DFT results

[HSE06 on r²SCAN geometries] amorphous-phase InGaZnO₄, Ga atom (bonded to 4 O; to 5 O without the defect; 3.88 Å from the defect) at interstitial H (charge -1; as H on metal; nearest metals Zn at 1.7 Å, Zn at 1.8 Å, In at 2.2 Å, Zn at 2.5 Å and In at 3.2 Å) (remark: such values missed their lab check; a learned potential made the glass; usually not the lowest form at this charge): ⁷¹Ga quadrupole coupling constant (C_Q) = -23.8 MHz
[r²SCAN] amorphous-phase Ga₂O₃, Ga atom (bonded to 4 O and 1 H; to 5 O without the defect; 1.81 Å from the defect) at an O vacancy holding two H (charge 0; as two H on metals; the missing O was bonded to 3 Ga; nearest metals Ga at 1.8 Å, Ga at 1.8 Å, Ga at 2.5 Å, Ga at 3.1 Å and Ga at 3.5 Å) (remark: such values missed their lab check; a learned potential made the glass): ⁷¹Ga quadrupole coupling constant (C_Q) = -15.8 MHz, electric field gradient asymmetry parameter = 0.44
[r²SCAN] a-InGaZnO (In:Ga:Zn = 2:2:1), Ga atom (bonded to 4 O; 2.39 Å from the defect) at interstitial H (charge -1; as H on metal; nearest metals Ga at 1.6 Å, Ga at 2.4 Å, Zn at 2.5 Å, Zn at 3.0 Å and In at 3.5 Å) (remark: such values missed their lab check; a learned potential made the glass; usually not the lowest form at this charge; includes a lasting rearrangement of the glass): ⁷¹Ga quadrupole coupling constant (C_Q) = 26.7 MHz, electric field gradient asymmetry parameter = 0.81
[r²SCAN] a-InGaZnO (In:Ga:Zn = 4:2:3), Ga atom (bonded to 4 O; 3.74 Å from the defect) at interstitial H (charge -1; as a hydroxyl; nearest metals Zn at 2.6 Å, In at 2.6 Å, In at 2.7 Å, Ga at 2.8 Å and Ga at 3.1 Å) (remark: such values missed their lab check; a learned potential made the glass; it may ionize in a larger cell; metals trap two of the electrons, and in HSE06 such forms are almost never as stable as charge +1): ⁷¹Ga quadrupole coupling constant (C_Q) = 19.4 MHz, electric field gradient asymmetry parameter = 0.71